Computed values

According to r²SCAN+U, LiCo(SO4)2 (space group C2/m) (element: Li) has an average binding energy of the Li atoms of 5.90 eV atom⁻¹, an average potential vs. Li metal for complete Li removal of 5.90 V, a volume expansion on Li insertion, relative to the empty host of -3.1 %, a decomposition energy after full lithium extraction (negative if stable) of 78 meV atom⁻¹ and an average voltage for complete lithium deintercalation of 5.90 V. According to r²SCAN+U, LiNiIrO4 (space group Imma) (element: Li) has an average binding energy of the Li atoms of 4.74 eV atom⁻¹, an average potential vs. Li metal for complete Li removal of 4.74 V, a volume expansion on Li insertion, relative to the empty host of 0.6 % and a decomposition energy after full lithium extraction (negative if stable) of 248 meV atom⁻¹. At the DFT (r2SCAN) level, LiMnF4 (space group P21/c, #14) (element: Li) shows an average binding energy of the Li atoms of 5.31 eV atom⁻¹, an average potential vs. Li metal for complete Li removal of 5.31 V, a volume expansion on Li insertion, relative to the empty host of 11.6 %, a decomposition energy after full lithium extraction (negative if stable) of 47 meV atom⁻¹ and an average voltage for complete lithium deintercalation of 5.31 V. At the r²SCAN+U level, LiFeTiO4 (space group Imma, #74) (element: Li) shows an average binding energy of the Li atoms of 5.20 eV atom⁻¹, an average potential vs. Li metal for complete Li removal of 5.20 V, a volume expansion on Li insertion, relative to the empty host of 3.4 %, a decomposition energy after full lithium extraction (negative if stable) of 296 meV atom⁻¹ and an energy relative to competing phases after complete removal of lithium of 296 meV atom⁻¹. According to r²SCAN+U, LiNiVF7 (space group C2, #5) (element: Li) has an average binding energy of the Li atoms of 5.23 eV atom⁻¹, an average potential vs. Li metal for complete Li removal of 5.23 V, a volume expansion on Li insertion, relative to the empty host of -1.5 %, a decomposition energy after full lithium extraction (negative if stable) of 43 meV atom⁻¹ and an average voltage for complete lithium deintercalation of 5.23 V. At the r²SCAN+U level, LiCoPO4 (space group Cc) (element: Li) shows an average binding energy of the Li atoms of 4.58 eV atom⁻¹, an average potential vs. Li metal for complete Li removal of 4.58 V, a volume expansion on Li insertion, relative to the empty host of -0.5 %, a decomposition energy after full lithium extraction (negative if stable) of 65 meV atom⁻¹ and an average voltage for complete lithium deintercalation of 4.58 V. At the r²SCAN+U level, LiV2O5 (space group P1) (element: Li) shows an average binding energy of the Li atoms of 3.60 eV atom⁻¹, an average potential vs. Li metal for complete Li removal of 3.60 V, a volume expansion on Li insertion, relative to the empty host of -2.1 %, a decomposition energy after full lithium extraction (negative if stable) of 12 meV atom⁻¹ and an average voltage for complete lithium deintercalation of 3.60 V. According to r²SCAN+U, LiFe2F6 (space group C2, #5) (element: Li) has an average binding energy of the Li atoms of 3.53 eV atom⁻¹, an average potential vs. Li metal for complete Li removal of 3.53 V, a volume expansion on Li insertion, relative to the empty host of 3.5 %, a decomposition energy after full lithium extraction (negative if stable) of 18 meV atom⁻¹ and an average voltage for complete lithium deintercalation of 3.53 V. At the r²SCAN+U level, layered LiCrO2 (space group R-3m) (element: Li) shows an average binding energy of the Li atoms of 4.13 eV atom⁻¹, an average potential vs. Li metal for complete Li removal of 4.13 V, a volume expansion on Li insertion, relative to the empty host of 6.3 %, a decomposition energy after full lithium extraction (negative if stable) of 241 meV atom⁻¹ and an average voltage for complete lithium deintercalation of 4.13 V. According to r²SCAN+U, LiNiVF6 (space group P42nm) (element: Li) has an average binding energy of the Li atoms of 4.49 eV atom⁻¹, an average potential vs. Li metal for complete Li removal of 4.49 V, a volume expansion on Li insertion, relative to the empty host of 0.6 %, a decomposition energy after full lithium extraction (negative if stable) of 31 meV atom⁻¹ and an average voltage for complete lithium deintercalation of 4.49 V.